Calculated properties

Zr2Ni2InSb in I-42d, 121Sb Mössbauer spectrum by r2SCAN -> δ_IS (Sb, rel. to InSb) 2.68 mm/s, quadrupole coupling eQV_zz at the Sb site -0.94 mm/s, V_zz at the Sb nucleus 2.14 ×10²¹ V/m², η of the EFG at Sb 0.00
WNi9Sb2 in P4/mmm, tetragonal, 121Sb Mössbauer spectrum by r2SCAN -> δ_IS (Sb, rel. to InSb) 3.24 mm/s, quadrupole coupling eQV_zz at the Sb site -1.46 mm/s, V_zz at the Sb nucleus 3.32 ×10²¹ V/m², η of the EFG at Sb 0.00
Pd9Zn2Sb in P4/mmm, tetragonal, 121Sb Mössbauer spectrum by r2SCAN -> δ_IS (Sb, rel. to InSb) 0.28 mm/s, quadrupole coupling eQV_zz at the Sb site -0.53 mm/s, V_zz at the Sb nucleus 1.21 ×10²¹ V/m², η of the EFG at Sb 0.00
CeScSb in I4/mmm, tetragonal, 121Sb Mössbauer spectrum by r2SCAN+rVV10 -> δ_IS (Sb, rel. to InSb) 1.73 mm/s, quadrupole coupling eQV_zz at the Sb site -0.40 mm/s, V_zz at the Sb nucleus 0.92 ×10²¹ V/m², η of the EFG at Sb 0.00
CaSb2O4 in P42/mbc, tetragonal, 121Sb Mössbauer spectrum by r2SCAN -> δ_IS (Sb, rel. to InSb) -2.61 mm/s, quadrupole coupling eQV_zz at the Sb site 17.07 mm/s, V_zz at the Sb nucleus -38.9 ×10²¹ V/m², η of the EFG at Sb 0.10
TiPdSb in F-43m, 121Sb Mössbauer spectrum by r2SCAN -> δ_IS (Sb, rel. to InSb) 2.18 mm/s, quadrupole coupling eQV_zz at the Sb site 0.33 mm/s, V_zz at the Sb nucleus -0.74 ×10²¹ V/m², η of the EFG at Sb 0.00
Ti2OsPtSb2 in I-42d, tetragonal, 121Sb Mössbauer spectrum by r2SCAN -> δ_IS (Sb, rel. to InSb) 2.79 mm/s, quadrupole coupling eQV_zz at the Sb site 3.18 mm/s, V_zz at the Sb nucleus -7.25 ×10²¹ V/m², η of the EFG at Sb 0.85
RbNa2SbBr6 in R3, rhombohedral, 121Sb Mössbauer spectrum by r2SCAN+rVV10 -> δ_IS (Sb, rel. to InSb) -9.59 mm/s, quadrupole coupling eQV_zz at the Sb site 0.88 mm/s, V_zz at the Sb nucleus -2.00 ×10²¹ V/m², η of the EFG at Sb 0.00